formula & symmetry & case & method & remark & highest Γ-point phonon frequency [1/cm] \\
\hline
ordered Sr0.25Ca0.75O & Pm-3m & - & r²SCAN & without LO-TO splitting & 406 \\
FrYSe2 & R-3m & +1.6% uniaxial strain along [11-20] & HSE & without LO-TO splitting & 200 \\
AgIn2AsS2 & I-4m2 & - & GGA-PBEsol & without LO-TO splitting & 291 \\
KHI2 & I4/mcm & - & PBEsol+D3(BJ) & without LO-TO splitting & 996 \\